Calculations on an In atom (bonded to 6 O at 2.08 to 2.63 Å) in amorphous InGaZnO4 with a low mass density of 5.24 g cm⁻³ (defect-free, melt-quenched sample 7) with LAK on r²SCAN geometries (remark: such values missed their lab check, which had only other elements; a learned potential made the glass) yield a nuclear quadrupole interaction constant C_Q(¹¹⁵In) of 199 MHz. Calculations on Ta(NH)Br5(ads) → TaBr5(ads) + NH(ads) on ε-TaN(10-11) (N termination) with harmonic transition-state theory on r²SCAN+rVV10//rev-vdW-DF2 (remark: the same calculation in rev-vdW-DF2 missed its lab check on barriers; only an estimate, as no saddle converged; a reactant or product has no intact minimum; further bonds break past the saddle) yield a lg(k_fwd/s⁻¹) at 200 °C of 5.8, a lg(k_fwd/s⁻¹) at 300 °C of 6.9 and a lg(k_fwd/s⁻¹) at 400 °C of 7.8. With r²SCAN with semicore states, we obtain for a Zn atom (bonded to 4 O at 1.90 to 1.98 Å) in amorphous In-Ga-Zn oxide (In:Ga:Zn = 1:3:2) (defect-free, quenched sample 1) (remark: such values missed their lab check; a learned potential made the glass) an electric quadrupole interaction constant C_Q(⁶⁷Zn) of -15.8 MHz. With DFT-PBEsol, we obtain for the diamond-cubic Si Σ17 (223)/[1-10] symmetric tilt GB (remark: not checked against measurements; a lower structure may exist; the cut leaves faces that lie above the crystal's plain ones; may depend on the cell's size) a separation work of 2.59 J m-2. With PBEsol ΔSCF on r²SCAN+rVV10 geometries, we obtain for a C atom (in C2H3O2; bonded to 2 O and C) of reacted acetic acid (split into C2H3O2 (on Hf) and H (on O)) on surface-hydroxylated m-HfO2(-111) (2.3 OH_t and 2.3 OH_br per nm²) (adsorbed at a surface density of 0.76 × 10¹⁴ per cm²) (remark: its lab check passed, but had no case like this; other products may be lower; less sure, as electrons probably drifted into a level that the hole pulls down) a binding energy Eb of the carbon 1s level with respect to the vacuum level of the surface without adsorbates (calibrated to one measured line) of 293.76 eV. With r²SCAN+rVV10//rev-vdW-DF2, we obtain for B6C (space group Cmcm) (remark: not checked against measurements) a harmonic-level free energy change on formation from the elements at 200 °C of -0.048 eV per atom, a harmonic-level free energy change on formation from the elements at 300 °C of -0.048 eV per atom and a harmonic-level free energy change on formation from the elements at 400 °C of -0.049 eV per atom. With PBEsol at r²SCAN's lattice, we obtain for C on O's site in monoclinic ZrO2 (space group P21/c) (charge -2, at a 4-fold site of O, C1 symmetry, local vibrational mode: the only one) (remark: its lab check passed, but had no case like this; may lie within the host's longitudinal optical band) a harmonic vibrational wavenumber of 801 cm-1. With r²SCAN+rVV10, we obtain for HfCl4(ads) on dehydrated amorphous SiO2, 1.4 free OH per 100 Å², strained Si exposed (not dissociated, surface concentration 0.69E14 cm-2) (remark: one small patch, and a learned potential made the glass; the surface is metastable, as it has a lower form; at best metastable, as a reacted form is lower in r2SCAN+rVV10) a shortest adsorbate–surface Hf–O distance of 2.29 Å, a shortest H-bond distance r(H···Cl), surface O-H donor of 2.40 Å and a largest Hf-Cl bond length change, adsorbed minus free molecule of 0.060 Å. Calculations on the F_{C}-V_{C} complex in 4H-SiC (4H polytype, charge +1, on the C site with 4 Si at 1.89 Å and the C site with 4 Si at 1.88 to 1.90 Å, atom: C with 4 Si at 1.89 to 1.96 Å, 2.9 Å from the defect) with DFT (r2SCAN) yield a QTAIM atomic charge of C in the ground state of -2.65 e and a change in C Bader charge relative to the perfect crystal of 0.08 e. Calculations on 6L WSe2 (AbA/BcB/AbA/BcB/AbA/BcB) (stacking listed bottom to top, anions in uppercase) with rev-vdW-DF2 with spin-orbit coupling (remark: not checked against measurements) yield a layer-projected weight of the valence band maximum (VBM) on layer 6 from the bottom of 3 %, a vacuum-aligned CBM at fractional position 0.56 along Γ→K (top-side vacuum reference) of -4.162 eV, a projected weight of the lowest-energy conduction band state on layer 1 from the bottom of 6 %, a projected weight of the lowest-energy conduction band state on layer 2 from the bottom of 14 %, a projected weight of the lowest-energy conduction band state on layer 3 from the bottom of 29 % and a projected weight of the lowest-energy conduction band state on layer 4 from the bottom of 23 %. Calculations on an isolated slab with 6 metal-atom layers built from bulk antipolar Pbca Hf0.5Zr0.5O2 in the (100) orientation (indexed using lattice parameters 10.0, 5.2 and 5.1 Å, alternating planes of hafnium and zirconium, uptake of 2 H2O per 27 Å² cell on each face) with r²SCAN+rVV10 (remark: not checked against measurements) yield an average bond length d_avg of surface O coordinated to 4 metal atoms of 2.17 Å, a mean QTAIM charge of surface O with 4 nearest-neighbour cations of -1.34 e, an average bond length of surface OH bonded to 1 metal atom of 2.00 Å, a mean Bader charge of surface μ_1-OH of -0.66 e, a mean cation–OH bond distance for 2-fold coordinated OH at the surface of 2.16 Å and a mean Bader charge of surface μ_2-OH of -0.68 e. With HSE06 on r²SCAN geometries, we obtain for an In atom (bonded to 5 O; 3.54 Å from the defect) at interstitial H (charge -1; as a hydroxyl; nearest metals In at 2.6 Å, In at 2.7 Å, In at 2.7 Å, In at 3.2 Å and In at 3.2 Å) in In2O3 (amorphous) (remark: such values missed their lab check, which had only other elements; a learned potential made the glass; it may ionize in a larger cell; metals trap two of the electrons, and in HSE06 such forms are almost never as stable as charge +1; includes a lasting rearrangement of the glass) a nuclear quadrupole interaction constant C_Q(¹¹⁵In) of 323 MHz. Calculations on Si-O scission by OH⁻(aq) in Si(OH)3-OZr(OH)3 (Zr silicate cluster) (3 additional explicit water molecules, 1 M etchant, associative pathway, not the lowest path found) with PBE0-D3(BJ)/SMD//B3LYP-D4 (remark: this method missed its lab check; the metal has fewer neighbors than in many solids, so may react far more easily than its film; the metal may hold too few waters; forms with a further bridge, which can be much lower, were left out) yield a Gibbs free energy of activation ΔG‡ at 25 °C for the greatest climb from the reactants or any previously reached minimum of 82.5 kJ/mol. With r²SCAN+rVV10, we obtain for the reaction RuO4 → RuO3* + O* at a full inhibitor layer of N,N-dimethylaniline (bound by PhNMe2 → C8H10N* + ½ H2; 1.9 per nm²), less one molecule per cell, on bare ruthenium(0001) (1.57 nm² periodic slab model) (remark: an unconfirmed saddle) a shorter reacting Ru-O distance at the transition state of 2.04 Å and a longer of the two Ru-O distances involved in the reaction at the transition state of 2.38 Å. With HISS, we obtain for interstitial H near the interface of SiO2 on Si(001) under 1.5% biaxial compression (8.3 Å into the Si from interface 1, bonded to 2 Si at charge +1, bonded to 1 Si at charge -1, Fermi level at the VBM of Si, against H2 molecules) (remark: one site in one model; not checked against measurements) a defect formation energy in charge state +1 of 0.84 eV, a defect formation energy in charge state 0 of 1.89 eV and a defect formation energy in charge state -1 of 2.73 eV. Calculations on an isolated neutral As–Rh atom pair (minimum-energy electronic state among those found) with scalar-relativistic r²SCAN yield an energy difference ΔE between the second-lowest and lowest electronic configurations found at a separation of 0.3 Å of 0.69 eV, an energy difference ΔE between the second-lowest and lowest electronic configurations found at a separation of 0.5 Å of 0.48 eV, an energy difference ΔE between the second-lowest and lowest electronic configurations found at a separation of 0.6 Å of 0.90 eV, an energy difference ΔE between the second-lowest and lowest electronic configurations found at a separation of 0.7 Å of 0.90 eV, an energy difference ΔE between the second-lowest and lowest electronic configurations found at a separation of 0.8 Å of 0.79 eV and an energy difference ΔE between the second-lowest and lowest electronic configurations found at a separation of 0.9 Å of 0.53 eV. Calculations on Cu substituting for one Co atom at a depth of 2.1 Å in Al/Co-terminated CoAl(110) with r²SCAN+rVV10 on rescaled rev-vdW-DF2 geometries (remark: the same calculation in rev-vdW-DF2 missed its lab check on pure metals; the slab may have a lower magnetic state) yield a formation energy of substitutional Cu on the Co site, referenced to solid Cu and ferromagnetic solid Co of 0.52 eV and a segregation energy relative to the equivalent site 4.1 Å below the surface (negative if this site is favored) of -0.45 eV. With detailed balance with unit sticking on r²SCAN+rVV10//rev-vdW-DF2, we obtain for ZnI2 on Cu(111) (remark: the same calculation in rev-vdW-DF2 missed its lab check on binding energies; an adsorbate has partly split; close to its periodic image, so may depend on the cell's size; some starts fell apart, so it may be short-lived) a log10 k_des (s⁻¹) at 200 °C of -8.5, a log10 k_des (s⁻¹) at 300 °C of -4.4 and a log10 k_des (s⁻¹) at 400 °C of -1.5. Calculations on an inhibitor layer of butanethiol (bound by BuSH + OH* → C4H9S* + H2O) on disordered RuO2 layer on Ru(0001), with 3.8 OH per nm² (a model of ruthenium's native oxide) (1.57 nm² periodic slab model) with optB88-vdW//r²SCAN+rVV10 (remark: r2SCAN+rVV10 missed its lab check on layers' densities and losses; its electronic state is in doubt; one patch of a glass that a learned potential made; sensitive to the site) yield a mean reaction energy of the molecules added between 0 and 0.6 per nm² of -1.59 eV, a mean reaction energy of the molecules added between 0.6 and 1.3 per nm² of -1.51 eV, a mean reaction energy of the molecules added between 1.3 and 1.9 per nm² of -1.45 eV, a mean reaction energy of the molecules added between 1.9 and 2.5 per nm² of -1.01 eV, a mean reaction energy of the molecules added between 2.5 and 3.2 per nm² of -1.34 eV and a mean reaction energy of the molecules added between 3.2 and 3.8 per nm² of -0.99 eV. Calculations on TiCpCl adsorbed on Si-terminated C49-TiSi2(021) (axes a < c < b) with rev-vdW-DF2 (remark: the surface itself rearranges) yield a shortest Ti-Si distance (adsorbate Ti, surface Si) of 2.44 Å, a shortest bond between an Ti atom of the adsorbate and an Ti atom of the surface of 3.33 Å, a shortest Cl-Ti distance (adsorbate Cl, surface Ti) of 2.58 Å, a d_max(Ti-C) within the adsorbate of 2.37 Å, an adsorbate C–C bond length of 1.42 Å and a titanium–chlorine bond length in the adsorbate of 2.33 Å. With RPBE-D3//r²SCAN+rVV10, we obtain for EtOH adsorbed on GaN(0001), with OH on three in four of the top Ga atoms and H2O on the rest (coverage 0.95 per nm², intact) (remark: not checked against measurements; the slab has an unscreened polarization field; the surface is metastable, as it has a lower form) an E_ads (negative for stable adsorption) of -0.65 eV. With rev-vdW-DF2, we obtain for the splitting of surface-bound HfHN into surface-bound HfH and one nitrogen adatom on the hafnium/nitrogen-terminated (100) face of HfN (remark: this method puts whole depositions too far uphill; the program warned about an electronic state) a ΔE_rxn (species adsorbed separately) of 2.87 eV. With ωB97M-V//ωB97X-D3(BJ), we obtain for the gas-phase dissociation ZnEt(OEt) → ZnEt + OEt (remark: not checked against measurements; a structure keeps a stray imaginary mode) a bond dissociation energy (BDE) at 0 K of 3.62 eV. With HSE06 (relaxed in HSE06), we obtain for substitutional Cl on the O site in amorphous Ga-Zn-O (Ga:Zn = 1:5) (O site originally coordinated by two Ga (1.80, 1.82 Å) and one Zn (1.96 Å), Fermi level at the CBM, referenced to ½Cl2 and ½O2) (remark: a learned potential made the glass; not checked against measurements; one site in one model) a formation energy in charge state +1 of 3.06 eV. Calculations on amorphous Ta2N with one Ta atom replaced by Zr (averaged over the different sites) with PBEsol on r²SCAN geometries (remark: not checked against measurements; a learned potential made the glass) yield a substitutional formation energy referenced to bulk Zr and bulk Ta of -0.55 eV. With r²SCAN+rVV10, we obtain for the reaction Si-CH3 + HF → Si-F + CH4 of one molecule with one Si-CH3 bond in carbon-doped oxide (SiCOH) with two CH3 for every three Si (amorphous Si27C18O45H54 model) (in the product state for a single 1.83 Å bond selected for its low transition-state energy, attacked Si coordinated by 3 O and 1 C, leaving C by 3 H and 1 Si at 110°, 111° and 113° to that bond) (remark: the glass is a bond-switching model) a Si–F distance (attacked atom to the molecule's F) of 1.58 Å. Calculations on CCHCHC(O)CHC(ads) → CCHC(O)CHCC(ads) + H(ads) on the Mo(110) surface with optB88-vdW//rev-vdW-DF2 (remark: not checked against measurements) yield a ΔE_rxn (species adsorbed separately) of -0.01 eV. Calculations on the point defect N_{i} in β-Si3N4 (space group P63/m) (charge 0, spin 1/2, about Cs symmetry, nucleus: Si with 4 N at 1.72 to 1.74 Å, 4.25 Å from the atom with the most spin, mean of 2 alike) with DD-PBE0 on HSE06 geometries (remark: the isotropic part lacks core polarization) yield an isotropic hyperfine interaction with the ²⁹Si nucleus of -5.98 MHz and an anisotropic part b of the silicon-29 hyperfine interaction (where A∥ = a + 2b) of -0.71 MHz. Calculations on CH3NCH2* → CH3NCH* + H* on the Si-terminated TaSi2(10-12) surface with harmonic transition-state theory on r²SCAN+rVV10//rev-vdW-DF2 (remark: the same calculation in rev-vdW-DF2 missed its lab check on barriers) yield a lg(k_fwd/s⁻¹) at 200 °C of 5.1, a lg(k_fwd/s⁻¹) at 300 °C of 6.5, a lg(k_fwd/s⁻¹) at 400 °C of 7.5, a log10 of the backward rate constant in site⁻¹ s⁻¹ at 300 °C and unit coverages of 5.4 and a log₁₀ of the surface reaction probability per collision from the gas phase at 300 °C of 0.0. Calculations on an O atom (bonded to 2 Ga and 2 Zn; 3.00 Å from the defect) at an O vacancy holding one H (charge +1; as H on metal; the missing O was bonded to 1 In and 2 Zn; nearest metals Zn at 1.9 Å, In at 2.1 Å, Zn at 2.4 Å, Zn at 3.0 Å and Zn at 3.0 Å) in amorphous mixed oxide of indium, gallium and zinc in the atomic proportions 1:3:6 with LAK on r²SCAN geometries (remark: such values missed their lab check; a learned potential made the glass) yield a C_Q (e²qQ/h) of ¹⁷O of -1.91 MHz.